Simulation summary

Sc6AlSn [P4/mmm], +4.5% shear strain between [001] and [100] by MACE-MPA-0 (machine-learned potential) -> ΔE vs. the undeformed cell 7.282 meV atom⁻¹, shearing stress (τ) 2.288 GPa
MnFe5Ga4 [P4/mmm], +2.25% shear strain between [100] and [001] by SevenNet-l3i5 (machine-learned potential) -> ΔE vs. the undeformed cell 1.739 meV atom⁻¹, shearing stress (τ) 2.000 GPa
V5Se4 [I4/m], +0.75% biaxial strain in the (001) plane by PET-MAD-S 1.6 (machine-learned potential) -> ΔE vs. the undeformed cell 1.131 meV atom⁻¹, mean in-plane stress (negative in compression) 1.546 GPa
Al3BAs3Sb [Amm2], -3% uniaxial strain along [001] by r²SCAN -> ΔE vs. the undeformed cell 5.808 meV atom⁻¹, uniaxial stress (tension positive) -2.735 GPa